DFT results

According to HISS, the (100) face of Zr2Sn (space group Pnma, orthorhombic) (11.8 Å film) has a density of states N(E) averaged over approximately E_F ± 0.2 eV of 0.708 states/eV per atom.